Computed values

Crystal, Symmetry, Functional, Result
BaZnF4, I4/mcm, HSE, calculated E_gap 6.8 eV
BaCa2MgAu4, "R-3m, rhombohedral", r²SCAN, (ρλ)_max (worst transport axis) 21.0 ×10⁻¹⁶ Ω m²